First-principles data

Compound & Method & Remark & Result \\
\hline
glassy (Hf$_{0.53}$Ti$_{0.25}$Si$_{0.22}$)O$_{2}$ & r²SCAN+rVV10 & a learned potential made the glass; this method failed its lab check; its conductivities tend to be low & k$_{AF}$ (T = 600 K) 0.932 W/m-K \\
glassy Zr-Ta-O (cation ratio Zr:Ta = 64:36) & r²SCAN+rVV10 & a learned potential made the glass; this method failed its lab check; its conductivities tend to be low & k$_{AF}$ (T = 100 K) 0.423 W/m-K; k$_{AF}$ (T = 150 K) 0.599 W/m-K; k$_{AF}$ (T = 200 K) 0.729 W/m-K; k$_{AF}$ (T = 250 K) 0.823 W/m-K; k$_{AF}$ (T = 400 K) 0.977 W/m-K; k$_{AF}$ (T = 500 K) 1.02 W/m-K \\
glassy B:H (27 at.% H, ρ = 2.136 g/cm³) & r²SCAN+rVV10 & a learned potential made the glass; the glass is under strong stress; the alloy has partly unmixed; this method failed its lab check; its conductivities tend to be low & k$_{AF}$ (T = 100 K) 0.378 W/m-K; k$_{AF}$ (T = 150 K) 0.602 W/m-K; k$_{AF}$ (T = 200 K) 0.800 W/m-K; k$_{AF}$ (T = 250 K) 0.968 W/m-K; k$_{AF}$ (T = 400 K) 1.31 W/m-K; k$_{AF}$ (T = 500 K) 1.43 W/m-K \\
glassy Si$_{22.5}$Ca$_{21.6}$O$_{34.1}$N$_{21.8}$ & r²SCAN+rVV10 & a learned potential made the glass; this method failed its lab check; its conductivities tend to be low & k$_{AF}$ (T = 100 K) 0.474 W/m-K; k$_{AF}$ (T = 150 K) 0.656 W/m-K; k$_{AF}$ (T = 200 K) 0.775 W/m-K; k$_{AF}$ (T = 250 K) 0.856 W/m-K; k$_{AF}$ (T = 400 K) 0.989 W/m-K; k$_{AF}$ (T = 500 K) 1.03 W/m-K \\
glassy Al$_{20.8}$Hf$_{20.8}$O$_{29.2}$N$_{29.2}$ & r²SCAN+rVV10 & a learned potential made the glass; this method failed its lab check; its conductivities tend to be low & k$_{AF}$ (T = 600 K) 0.925 W/m-K \\
glassy Hf$_{32.4}$Lu$_{7.1}$O$_{30.2}$N$_{30.2}$ & r²SCAN+rVV10 & a learned potential made the glass; this method failed its lab check; its conductivities tend to be low & k$_{AF}$ (T = 600 K) 0.924 W/m-K \\
amorphous Si57C37H6 at 2.329 g/cm³ & r²SCAN+rVV10 & a learned potential made the glass; this method failed its lab check; its conductivities tend to be low & k$_{AF}$ (T = 600 K) 0.966 W/m-K \\
amorphous C49N28Si23 at 2.348 g/cm³ & r²SCAN+rVV10 & a learned potential made the glass; the alloy has partly unmixed; this method failed its lab check; its conductivities tend to be low & k$_{AF}$ (T = 100 K) 0.420 W/m-K; k$_{AF}$ (T = 150 K) 0.683 W/m-K; k$_{AF}$ (T = 200 K) 0.896 W/m-K; k$_{AF}$ (T = 250 K) 1.06 W/m-K; k$_{AF}$ (T = 400 K) 1.36 W/m-K; k$_{AF}$ (T = 500 K) 1.47 W/m-K \\
glassy Ge$_{2}$PSe$_{7}$ & r²SCAN+rVV10 & a learned potential made the glass; this method failed its lab check; its conductivities tend to be low & k$_{AF}$ (T = 100 K) 0.129 W/m-K; k$_{AF}$ (T = 150 K) 0.137 W/m-K; k$_{AF}$ (T = 200 K) 0.141 W/m-K; k$_{AF}$ (T = 250 K) 0.143 W/m-K; k$_{AF}$ (T = 400 K) 0.145 W/m-K; k$_{AF}$ (T = 500 K) 0.146 W/m-K \\
amorphous Si82P18 oxide & r²SCAN+rVV10 & a learned potential made the glass; this method failed its lab check; its conductivities tend to be low & k$_{AF}$ (T = 100 K) 0.433 W/m-K; k$_{AF}$ (T = 150 K) 0.605 W/m-K; k$_{AF}$ (T = 200 K) 0.726 W/m-K; k$_{AF}$ (T = 250 K) 0.815 W/m-K; k$_{AF}$ (T = 400 K) 0.976 W/m-K; k$_{AF}$ (T = 500 K) 1.04 W/m-K \\
amorphous B44Si34C22 at 2.098 g/cm³ & r²SCAN+rVV10 & a learned potential made the glass; the alloy has partly unmixed; this method failed its lab check; its conductivities tend to be low & k$_{AF}$ (T = 600 K) 1.04 W/m-K \\
amorphous Si61Ga39 oxide & r²SCAN+rVV10 & a learned potential made the glass; the cells have voids; this method failed its lab check; its conductivities tend to be low & k$_{AF}$ (T = 600 K) 0.763 W/m-K \\
glassy Si-P-O (cation ratio Si:P = 75:25) & r²SCAN+rVV10 & a learned potential made the glass; this method failed its lab check; its conductivities tend to be low & k$_{AF}$ (T = 100 K) 0.403 W/m-K; k$_{AF}$ (T = 150 K) 0.556 W/m-K; k$_{AF}$ (T = 200 K) 0.663 W/m-K; k$_{AF}$ (T = 250 K) 0.743 W/m-K; k$_{AF}$ (T = 400 K) 0.887 W/m-K; k$_{AF}$ (T = 500 K) 0.940 W/m-K \\
glassy germanium-antimony-selenium (13 at.% Ge, 5 at.% Sb and 82 at.% Se) & r²SCAN+rVV10 & a learned potential made the glass; this method failed its lab check; its conductivities tend to be low & k$_{AF}$ (T = 600 K) 0.133 W/m-K \\
glassy Al-Si-Mg-Sr-O (cation ratio Al:Si:Mg:Sr = 41:26:19:14) & r²SCAN+rVV10 & a learned potential made the glass; this method failed its lab check; its conductivities tend to be low & k$_{AF}$ (T = 600 K) 1.14 W/m-K \\
glassy IGTO (Ga:In:Sn = 47:29:24) & r²SCAN+rVV10 & a learned potential made the glass; this method failed its lab check; its conductivities tend to be low & k$_{AF}$ (T = 600 K) 0.947 W/m-K \\
glassy Sn-In-W-Zn-O (cation ratio Sn:In:W:Zn = 68:18:8:6) & r²SCAN+rVV10 & a learned potential made the glass; this method failed its lab check; its conductivities tend to be low & k$_{AF}$ (T = 100 K) 0.424 W/m-K; k$_{AF}$ (T = 150 K) 0.561 W/m-K; k$_{AF}$ (T = 200 K) 0.657 W/m-K; k$_{AF}$ (T = 250 K) 0.723 W/m-K; k$_{AF}$ (T = 400 K) 0.827 W/m-K; k$_{AF}$ (T = 500 K) 0.859 W/m-K \\
amorphous Ge8Se52Te40 & r²SCAN+rVV10 & a learned potential made the glass; this method failed its lab check; its conductivities tend to be low & k$_{AF}$ (T = 100 K) 0.125 W/m-K; k$_{AF}$ (T = 150 K) 0.130 W/m-K; k$_{AF}$ (T = 200 K) 0.131 W/m-K; k$_{AF}$ (T = 250 K) 0.132 W/m-K; k$_{AF}$ (T = 400 K) 0.133 W/m-K; k$_{AF}$ (T = 500 K) 0.133 W/m-K \\
glassy antimony-tellurium-selenium (36 at.% Sb, 38 at.% Te and 26 at.% Se) & r²SCAN+rVV10 & a learned potential made the glass; this method failed its lab check; its conductivities tend to be low & k$_{AF}$ (T = 600 K) 0.168 W/m-K \\
glassy Nb-Ti-Ta-O (cation ratio Nb:Ti:Ta = 57:37:6) & r²SCAN+rVV10 & a learned potential made the glass; this method failed its lab check; its conductivities tend to be low & k$_{AF}$ (T = 600 K) 1.07 W/m-K \\
amorphous Hf79Al21 oxynitride with 7% N & r²SCAN+rVV10 & a learned potential made the glass; this method failed its lab check; its conductivities tend to be low & k$_{AF}$ (T = 600 K) 1.01 W/m-K \\
glassy Si$_{30.9}$Al$_{9.7}$O$_{25.5}$N$_{33.9}$ & r²SCAN+rVV10 & a learned potential made the glass; this method failed its lab check; its conductivities tend to be low & k$_{AF}$ (T = 600 K) 1.56 W/m-K \\
amorphous Si50Ge22Ti22Ba6 oxide & r²SCAN+rVV10 & a learned potential made the glass; this method failed its lab check; its conductivities tend to be low & k$_{AF}$ (T = 100 K) 0.392 W/m-K; k$_{AF}$ (T = 150 K) 0.516 W/m-K; k$_{AF}$ (T = 200 K) 0.598 W/m-K; k$_{AF}$ (T = 250 K) 0.656 W/m-K; k$_{AF}$ (T = 400 K) 0.760 W/m-K; k$_{AF}$ (T = 500 K) 0.799 W/m-K \\
glassy (Ti$_{0.1}$Te$_{0.9}$)O$_{2}$ & r²SCAN+rVV10 & a learned potential made the glass; this method failed its lab check; its conductivities tend to be low & k$_{AF}$ (T = 600 K) 0.591 W/m-K \\